compound	space group	system	theory	remark	result
monoclinic BLiO3Sr	P21/c	Ge_{B}, 1 out of 4	vdW-DF-cx	-	net spin moment of the cell 1 μB; largest spin moment on one atom 0.427 μB
hexagonal Nb2S8TaW	P-6m2	neutral V_{Ta}, 48-atom simulation cell	HSE06+D3(BJ)	-	density of states within about 0.4 eV of the Fermi level 0.424 states/eV per atom
monoclinic ordered Ta0.8Nb0.2N	Cm	vanadium at the Ta position (site 3 of 4), 1 out of 12	PET-OMAD-S (machine-learned potential)	-	substitution energy 0.17 eV
orthorhombic Co3Ge3Ti2W	Amm2	(010) surface plane, 5.2 Å thick film	r²SCAN	doubtful	surface energy 2.30 J/m²
orthorhombic ordered In1.5Ga1.5S4	Imm2	neutral V_{S} (site 2 of 4), supercell size: 28 atoms, reference: pure elements	GGA-PBEsol	-	formation energy 1.43 eV
W2Sn2Te3S5	P1	-	BEEF-vdW	-	theoretical band gap 0.00 eV
rhombohedral LaP2Sc	R-3m	-	GGA-PBEsol	-	formation energy -1.50 eV per atom
tetragonal As4BeGe2Zn	I-4	(100) surface plane, 13.8 Å thick film	DFT-LDA	-	electron affinity 4.50 eV
rhombohedral Ag4Se5Sn2	R-3m	-	r2SCAN+D3(BJ)-ATM	-	density of states within about 0.4 eV of the Fermi level 0.444 states/eV per atom
tetragonal Pd3Te4	I41/amd	Cu_{Pd} (4-fold site), 1 out of 12	r²SCAN	-	density of states within about 0.4 eV of the Fermi level 0.536 states/eV per atom
germanium telluride	-	(100)-oriented film, ~12 Å thick	GGA-PBEsol	-	theoretical band gap 0.40 eV
orthorhombic bismuth indate	Pnma	Tl_{In}, 1 out of 8	B1WC	-	theoretical widest gap near the Fermi level 3.213 eV; theoretical gap between filled and empty levels 3.213 eV
InZnVF6	P312	(11-20) surface, 10.7 Å film	HISS	-	theoretical band gap 4.00 eV
Ta4Ru3Al	P4/mmm	(110) surface, 8.5 Å film	r2SCAN+D3(BJ)-ATM	doubtful	density of states within about 0.2 eV of the Fermi level 0.493 states/eV per atom
tetragonal NbZr2	P4/nmm	neutral V_{Nb}, 24-atom simulation cell	SG4	-	density of states within about 0.4 eV of the Fermi level 1.437 states/eV per atom
tetragonal La2O2Sn3Y4	I4/mmm	(101) surface plane, 4.6 Å thick film	vdW-DF2	doubtful: it includes the strain energy of another functional's geometry	surface energy 0.90 J/m²